Simulation summary

When triclinic SrAu11Cu (space group P-1, no. 2) is calculated with vdW-DF3-opt2 (remark: doubtful), the average DOS within approximately ±0.4 eV of the Fermi level is 0.258 states/eV per atom.

When Sb at the Te position (Sb_{Te}) (site 1 of 2) in monoclinic PbSn5Te6 (space group C2/m, no. 12) (1 in 18) is calculated with DFT (r2SCAN), the calculated electronic gap between occupied and empty levels is 0.000 eV.